DFT results

| compound | case | theory | remark | electron barrier [eV] | hole barrier [eV] |
|---|---|---|---|---|---|
| Si(001)/NiSi(010) heterointerface with B atoms occupying Si sites | 1.69×10¹⁴/cm² | DFT (r2SCAN) | an idealized interface; this method failed its lab check | 0.62 | 0.16 |
| HfNi2Ga on ZnO(0001) | - | r2SCAN with HSE06 band edges | this method failed its lab check | -0.91 | 3.41 |
| MoRh3 on GaN(10-10) | - | r2SCAN with HSE06 band edges | this method failed its lab check | 1.39 | 1.76 |
| ZrC on GaP(001) | - | r2SCAN with HSE06 band edges | this method failed a lab check: a barrier's change between two contacts on one III–V crystal; this method failed a lab check: a barrier's change between two nitrides or other such compounds on Si or Ge | 0.97 | 1.26 |